DFT results

1. amorphous Ga-Zn-O with Ga:Zn = 1:2, O atom (bonded to 2 Ga and 1 Zn at 1.82 to 1.90 Å), sample 3, generated by quenching, no defect introduced: HSE06 on r²SCAN geometries (remark: such values missed their lab check; a learned potential made the glass) quadrupole coupling C_Q of ¹⁷O 4.74 MHz
2. amorphous Ga-Zn-O with Ga:Zn = 1:1, O atom (bonded to 2 Ga and 1 Zn; 3.83 Å from the defect) at an O vacancy (charge 0; the missing O was bonded to 2 Ga and 2 Zn; nearest metals Ga at 1.2 Å, Ga at 1.6 Å, Zn at 2.4 Å, Zn at 2.4 Å and Zn at 3.4 Å): r2SCAN (remark: such values missed their lab check; a learned potential made the glass) quadrupole coupling C_Q of ¹⁷O 5.24 MHz, field-gradient asymmetry η 0.55
3. amorphous mixed oxide of indium, gallium and zinc in the atomic proportions 1:1:2, O atom (bonded to 1 Ga and 2 Zn; 3.43 Å from the defect) at an O vacancy with one H 4.3 Å away (charge -1; as H on metal; the missing O was bonded to 2 In and 2 Zn; the metals nearest to the vacant site are In at 1.7 Å, Zn at 1.9 Å, Zn at 2.0 Å, Zn at 2.6 Å and Zn at 3.3 Å): r2SCAN (remark: such values missed their lab check; a learned potential made the glass; it may ionize in a larger cell; metals trap two of the electrons, and in HSE06 such forms are almost never as stable as charge +1; includes a lasting rearrangement of the glass) quadrupole coupling C_Q of ¹⁷O 4.17 MHz, field-gradient asymmetry η 0.57
4. amorphous mixed oxide of indium, gallium and zinc in the atomic proportions 2:1:2, O atom (bonded to 1 In and 2 Ga; 2.79 Å from the defect) at interstitial H (charge -1; as a hydroxyl; nearest metals Ga at 2.3 Å, Ga at 2.5 Å, Ga at 2.6 Å, Zn at 2.6 Å and In at 2.6 Å): r2SCAN (remark: such values missed their lab check; a learned potential made the glass; metals trap two of the electrons, and in HSE06 such forms are almost never as stable as charge +1; includes a lasting rearrangement of the glass) quadrupole coupling C_Q of ¹⁷O 5.68 MHz, field-gradient asymmetry η 0.23
5. amorphous In-Zn-O with In:Zn = 1:2, O atom (bonded to 4 In; 2.73 Å from the defect) at interstitial H (charge -1; as a hydroxyl; nearest metals Zn at 2.4 Å, Zn at 2.4 Å, In at 2.6 Å, In at 2.7 Å and Zn at 2.7 Å): HSE06 on r²SCAN geometries (remark: such values missed their lab check; a learned potential made the glass; it may ionize in a larger cell; metals trap two of the electrons, and in HSE06 such forms are almost never as stable as charge +1; includes a lasting rearrangement of the glass) quadrupole coupling C_Q of ¹⁷O -3.50 MHz
6. amorphous In-Zn-O with In:Zn = 5:1, O atom (bonded to 3 In and 1 Zn at 2.12 to 2.35 Å), sample 3, generated by quenching, no defect introduced: HSE06 on r²SCAN geometries (remark: such values missed their lab check; a learned potential made the glass) quadrupole coupling C_Q of ¹⁷O 3.13 MHz
7. amorphous mixed oxide of indium, gallium and zinc in the atomic proportions 3:2:1, O atom (bonded to 1 In, 1 Ga and 1 Zn at 1.81 to 2.13 Å), sample 7, generated by quenching, no defect introduced: HSE06 on r²SCAN geometries (remark: such values missed their lab check; a learned potential made the glass) quadrupole coupling C_Q of ¹⁷O 5.12 MHz
8. amorphous In-Ga oxide (In:Ga = 3:1), O atom (bonded to 2 In and 2 Ga; 3.80 Å from the defect) at interstitial H (charge -1; as H on metal; nearest metals In at 1.7 Å, In at 2.1 Å, In at 2.9 Å, Ga at 3.0 Å and In at 3.6 Å): r2SCAN (remark: such values missed their lab check; a learned potential made the glass; usually not the lowest form at this charge; includes a lasting rearrangement of the glass) quadrupole coupling C_Q of ¹⁷O 3.04 MHz, field-gradient asymmetry η 0.65
9. amorphous In-Ga oxide (In:Ga = 1:5), O atom (bonded to 3 Ga; 2.80 Å from the defect) at interstitial H (charge -1; as H on metal; nearest metals Ga at 1.5 Å, Ga at 2.7 Å, Ga at 2.9 Å, In at 3.2 Å and Ga at 3.3 Å): HSE06 on r²SCAN geometries (remark: such values missed their lab check; a learned potential made the glass; usually not the lowest form at this charge; includes a lasting rearrangement of the glass) quadrupole coupling C_Q of ¹⁷O 6.29 MHz
10. amorphous InGaZnO₄ quenched at 3 K/ps, O atom (bonded to 1 In, 1 Ga and 2 Zn; 3.15 Å from the defect) at an O vacancy holding one H (charge -1; as H on metal; the missing O was bonded to 2 Ga and 2 Zn; nearest metals Ga at 1.6 Å, Zn at 1.7 Å, Zn at 2.0 Å, Ga at 2.5 Å and Zn at 3.4 Å): LAK on r²SCAN geometries (remark: such values missed their lab check; a learned potential made the glass; it may ionize in a larger cell; metals trap two of the electrons, and in HSE06 such forms are almost never as stable as charge +1) quadrupole coupling C_Q of ¹⁷O -2.67 MHz
11. amorphous Ga-Zn-O with Ga:Zn = 1:5, O atom (bonded to 1 Ga and 2 Zn at 1.83 to 2.00 Å), sample 4, generated by quenching, no defect introduced: HSE06 on r²SCAN geometries (remark: such values missed their lab check; a learned potential made the glass) quadrupole coupling C_Q of ¹⁷O 4.28 MHz
12. amorphous mixed oxide of indium, gallium and zinc in the atomic proportions 1:4:1, O atom (bonded to 2 Ga and 1 Zn; 3.24 Å from the defect) at an O vacancy holding one H (charge -1; as H on metal; the missing O was bonded to 3 Ga; nearest metals Ga at 1.6 Å, Ga at 1.7 Å, Ga at 2.1 Å, Ga at 3.4 Å and Ga at 3.5 Å): LAK on r²SCAN geometries (remark: such values missed their lab check; a learned potential made the glass; metals trap two of the electrons, and in HSE06 such forms are almost never as stable as charge +1; the sign means little, as η is near 1) quadrupole coupling C_Q of ¹⁷O 4.95 MHz
13. In₂O₃ in the amorphous state, O atom (bonded to 4 In; to 3 In without the defect; 2.53 Å from the defect) at interstitial H (charge -1; as H on metal; nearest metals In at 1.7 Å, In at 3.1 Å, In at 3.1 Å, In at 3.2 Å and In at 3.5 Å): LAK on r²SCAN geometries (remark: such values missed their lab check; a learned potential made the glass; usually not the lowest form at this charge; includes a lasting rearrangement of the glass) quadrupole coupling C_Q of ¹⁷O 1.58 MHz
14. amorphous In-Ga-O with In:Ga = 2:1, O atom (bonded to 1 In and 2 Ga; 3.67 Å from the defect) at interstitial H (charge +1; as a hydroxyl; nearest metals Ga at 2.5 Å, In at 2.7 Å, In at 2.8 Å, Ga at 3.1 Å and In at 3.1 Å): LAK on r²SCAN geometries (remark: such values missed their lab check; a learned potential made the glass; includes a lasting rearrangement of the glass) quadrupole coupling C_Q of ¹⁷O -4.41 MHz
15. amorphous Ga-Zn oxide (Ga:Zn = 5:1), O atom (of a hydroxyl; neighbours Ga at 2.02 Å (which has 5 O), Ga at 2.04 Å (5 O); H at 0.967 Å; 0.97 Å from the defect) at interstitial H (charge -1; as a hydroxyl; nearest metals Ga at 2.4 Å, Ga at 2.5 Å, Ga at 2.9 Å, Ga at 3.0 Å and Ga at 3.2 Å): r2SCAN (remark: such values missed their lab check; a learned potential made the glass; metals trap two of the electrons; includes a lasting rearrangement of the glass) quadrupole coupling C_Q of ¹⁷O -7.24 MHz, field-gradient asymmetry η 0.17
16. amorphous In-Zn-O with In:Zn = 1:5, O atom (bonded to 3 In and 1 Zn at 1.96 to 2.44 Å), sample 5, generated by quenching, no defect introduced: HSE06 on r²SCAN geometries (remark: such values missed their lab check; a learned potential made the glass) quadrupole coupling C_Q of ¹⁷O 2.83 MHz
17. amorphous mixed oxide of indium, gallium and zinc in the atomic proportions 2:1:3, O atom (bonded to 2 In and 2 Zn; 3.07 Å from the defect) at an O vacancy (charge 0; the missing O was bonded to 1 Ga and 3 Zn; nearest metals Ga at 1.6 Å, Zn at 1.7 Å, Zn at 1.9 Å, Zn at 2.4 Å and Zn at 3.4 Å): r2SCAN (remark: such values missed their lab check; a learned potential made the glass) quadrupole coupling C_Q of ¹⁷O 2.50 MHz, field-gradient asymmetry η 0.50
18. amorphous Ga-Zn-O with Ga:Zn = 2:1, O atom (bonded to 3 Ga; 3.52 Å from the defect) at an O vacancy (charge +2; the missing O was bonded to 2 Ga and 1 Zn; nearest metals Ga at 1.9 Å, Ga at 2.1 Å, Zn at 2.5 Å, Ga at 3.4 Å and Ga at 3.5 Å): LAK on r²SCAN geometries (remark: such values missed their lab check; a learned potential made the glass) quadrupole coupling C_Q of ¹⁷O 4.88 MHz
19. amorphous In-Zn oxide (In:Zn = 1:1), O atom (bonded to 4 In at 2.09 to 2.33 Å), defect-free, quenched sample 5: HSE06 on r²SCAN geometries (remark: such values missed their lab check; a learned potential made the glass) quadrupole coupling C_Q of ¹⁷O -3.54 MHz
20. amorphous In-Ga-Zn oxide (In:Ga:Zn = 10:1:1), O atom (bonded to 3 In and 1 Ga at 1.95 to 2.20 Å), defect-free, quenched sample 6: r2SCAN (remark: such values missed their lab check; a learned potential made the glass) quadrupole coupling C_Q of ¹⁷O 3.47 MHz, field-gradient asymmetry η 0.53
21. amorphous mixed oxide of indium, gallium and zinc in the atomic proportions 2:3:1, O atom (bonded to 2 In, 1 Ga and 1 Zn at 1.93 to 2.19 Å), sample 3, generated by quenching, no defect introduced: r2SCAN (remark: such values missed their lab check; a learned potential made the glass) quadrupole coupling C_Q of ¹⁷O -2.62 MHz, field-gradient asymmetry η 0.77
22. amorphous In-Ga-O with In:Ga = 1:1, O atom (bonded to 1 In and 2 Ga at 1.83 to 2.16 Å), sample 8, generated by quenching, no defect introduced: HSE06 on r²SCAN geometries (remark: such values missed their lab check; a learned potential made the glass) quadrupole coupling C_Q of ¹⁷O 5.34 MHz
23. amorphous mixed oxide of indium, gallium and zinc in the atomic proportions 4:1:1, O atom (bonded to 3 In at 2.07 to 2.23 Å), sample 6, generated by quenching, no defect introduced: r2SCAN (remark: such values missed their lab check; a learned potential made the glass) quadrupole coupling C_Q of ¹⁷O 4.08 MHz, field-gradient asymmetry η 0.41
24. amorphous In-Zn-O with In:Zn = 1:3, O atom (bonded to 1 In and 3 Zn at 1.92 to 2.13 Å), sample 6, generated by quenching, no defect introduced: r2SCAN (remark: such values missed their lab check; a learned potential made the glass; the sign means little, as η is near 1) quadrupole coupling C_Q of ¹⁷O 1.93 MHz, field-gradient asymmetry η 0.99
25. amorphous mixed oxide of indium, gallium and zinc in the atomic proportions 3:1:1, O atom (bonded to 4 In at 2.14 to 2.37 Å), sample 6, generated by quenching, no defect introduced: HSE06 on r²SCAN geometries (remark: such values missed their lab check; a learned potential made the glass) quadrupole coupling C_Q of ¹⁷O -2.99 MHz
26. Ga₂O₃ in the amorphous state, O atom (bonded to 3 Ga; 3.56 Å from the defect) at interstitial H (charge -1; as H on metal; nearest metals Ga at 1.6 Å, Ga at 2.5 Å, Ga at 3.0 Å, Ga at 3.2 Å and Ga at 3.3 Å): r2SCAN (remark: such values missed their lab check; a learned potential made the glass; usually not the lowest form at this charge; includes a lasting rearrangement of the glass) quadrupole coupling C_Q of ¹⁷O 5.40 MHz, field-gradient asymmetry η 0.29
27. amorphous In-Ga-O with In:Ga = 1:2, O atom (bonded to 1 In and 2 Ga; 3.98 Å from the defect) at an O vacancy with two H 3.5 and 4.1 Å away (charge 0; as two H on metals; the missing O was bonded to 1 In and 2 Ga; the metals nearest to the vacant site are Ga at 2.0 Å, In at 2.0 Å, Ga at 2.3 Å, In at 3.0 Å and In at 3.5 Å): LAK on r²SCAN geometries (remark: such values missed their lab check; a learned potential made the glass) quadrupole coupling C_Q of ¹⁷O 3.45 MHz
28. amorphous mixed oxide of indium, gallium and zinc in the atomic proportions 5:1:3, O atom (bonded to 4 In; 3.85 Å from the defect) at interstitial H (charge +1; as a hydroxyl; nearest metals In at 2.5 Å, In at 2.6 Å, Zn at 2.6 Å, In at 2.7 Å and Zn at 2.7 Å): r2SCAN (remark: such values missed their lab check; a learned potential made the glass) quadrupole coupling C_Q of ¹⁷O 1.91 MHz, field-gradient asymmetry η 0.56
29. amorphous mixed oxide of indium, gallium and zinc in the atomic proportions 2:1:1, O atom (bonded to 1 In, 1 Ga and 2 Zn at 1.95 to 2.17 Å), sample 8, generated by quenching, no defect introduced: r2SCAN (remark: such values missed their lab check; a learned potential made the glass) quadrupole coupling C_Q of ¹⁷O 3.15 MHz, field-gradient asymmetry η 0.58